Computed values

Crystal  Case  Method  Remark  Result
reaction AlH2(acac)* → AlH(acac)* + H* on Al/Co-terminated CoAl(110)  acac: acetylacetonate  rev-vdW-DF2  this method puts whole depositions too far uphill  reaction energy relative to isolated adsorbed species, without coadsorbate interactions -0.09 eV
amorphous InGaZnO4 (cooled at 270 K/ps)  O atom (bonded to 1 In, 2 Ga and 1 Zn; 2.51 Å from the defect) at an O vacancy holding two H (charge 0; as two H on metals; the missing O was bonded to 2 In and 2 Zn; nearest metals Zn at 1.8 Å, Zn at 2.0 Å, In at 2.2 Å, Ga at 3.4 Å and Ga at 3.5 Å)  r²SCAN  not checked against measurements; a learned potential made the glass; includes a lasting rearrangement of the glass; with the core hole its sign may differ  initial-state O 1s binding energy relative to the average for oxygen in the defect-free film -0.09 eV; initial-state O 1s core-level shift (CLS) from the same atom's binding energy in the pristine structure -0.18 eV